DFT results

Within r²SCAN+rVV10, K2ScUSe4 in P2/m is found to have a NN Sc–Se separation of 2.76 Å, a NN U–Se separation of 2.92 Å and a NN K–Se separation of 3.21 Å.
Within r²SCAN shifted to the HSE06 gap, CaBiGaO5 in #15 is found to have a refractive index at 589 nm at 12° to the c axis of 2.05, an index of refraction for b-polarized light (589 nm) of 2.08 and an index of refraction at 589 nm along a principal axis tilted 36° from a of 2.10.